Simulation summary

HSE06 with r2SCAN's spin-orbit shift run on 1L-PtSSe/1L-WTeSe finished: calculated energy gap of WTeSe = 1.49 eV, calculated energy gap of PtSSe = 2.11 eV
HSE06 with r2SCAN's spin-orbit shift run on 1L-PbI2/1L-BiOBr finished: calculated energy gap of BiOBr = 3.08 eV, calculated energy gap of PbI2 = 2.54 eV